Simulation summary

Calculations on Pt6BaSb4 (#121) with r²SCAN yield a states at Fermi level with spin-orbit coupling of 0.42 per eV per atom. Calculations on Ca2Sb2O7 (Fd-3m) with r²SCAN yield a mean electron effective mass of 0.30 electron masses. With r²SCAN+rVV10, we obtain for RbKMnS3 (P-1) an electron density of states mass of 2.8 m_e, an effective density of conduction states at 300 K of 1.2e+20 per cm³, a distance to the next conduction band of its spin of 0.07 eV, a hole mass of 8.6 m_e, a hole density of states mass of 7.9 m_e and an effective density of valence states at 300 K of 5.6e+20 per cm³. With r²SCAN, we obtain for Cu2LaRbF8 (#97) an electron mass (in the ab plane) of 34 m_e. Calculations on RhCu3Rb2F12 (#166) with r²SCAN+U yield a quadrupole coupling size (Cu) of 113 MHz, a highest NQR line (Cu) of 56.7 MHz, a field gradient Vzz (Rh) of 22.2 ×10²¹ V/m² and a field gradient's asymmetry (Rh) of 0.12. Calculations on PdMg4Ba (#51) with r²SCAN yield a reflectance (450 nm) of 63 %, a reflectance (550 nm) of 64 %, a reflectance (633 nm) of 65 % and a reflectance (650 nm) of 65 %. Calculations on Pd9HfMg2 (#123) with r²SCAN yield a unscreened plasma energy of free electrons of 4.54 eV, a least unscreened plasma energy over polarisations of 3.89 eV, a sunlight absorbed by an opaque piece of 40 %, a daylight through a 10 nm film of 13 %, a width of hyperbolic range of 0.00 eV and a mean interband ε2 from 800 to 2500 nm of 24. Calculations on C13H15NO6 (#4) with r²SCAN+rVV10 yield an electrons per atom (filled shells, C 2p) of 2.7, a band centre from the valence band top (filled shells, C 2p) of -4.74 eV, an electrons per atom (filled shells, H 1s) of 0.6, a band centre from the valence band top (filled shells, H 1s) of -5.33 eV, an electrons per atom (filled shells, O 2p) of 4.5 and a band centre from the valence band top (filled shells, O 2p) of -3.93 eV. With r²SCAN, we obtain for Cu4Pd5Mo (#123) a bulk modulus of 187 GPa. Calculations on Rh2AlBa5O11 (#62) with r²SCAN yield an electron mass (along b) of 5.5 m_e and an electron mass (along c) of 11 m_e. Calculations on SnMo6Te6 (C2/m) with r²SCAN+rVV10 yield a field gradient Vzz (Sn) of -8.90 ×10²¹ V/m² and a field gradient's asymmetry (Sn) of 0.24. With r²SCAN, we obtain for Zr3Co8Ir (R3m) a states at Fermi level with spin-orbit coupling of 0.76 per eV per atom and a cohesive energy with spin-orbit coupling of 5.26 eV/atom. With r²SCAN, we obtain for VCr4Mn5 (P4/mmm) a states at the Fermi level per eV per atom of its element (V 3d) of 0.26, a states at the Fermi level per eV per atom of its element (Cr 3d) of 0.71 and a states at the Fermi level per eV per atom of its element (Mn 3d) of 0.21. With r²SCAN+rVV10 shifted to the HSE06 gap, we obtain for InTlNaCl3 (#11) a refractive index at long wavelengths of 2.43, an electronic permittivity of 5.89, a refractive index at 589 nm of 2.13, a birefringence at long wavelengths of 0.691, a birefringence at 589 nm of 0.724 and an onset of direct absorption at 1 per μm of 1.28 eV. With r²SCAN+U, we obtain for U2Na5Cl12 (#2) a mean Bader basin volume (Na) of 9.5 Å³, a mean Bader basin volume (U) of 19.6 Å³ and a mean Bader basin volume (Cl) of 32.1 Å³. Calculations on Ca2GeSi2 (#12) with r²SCAN yield an elastic constant (C46) of 3.1 GPa.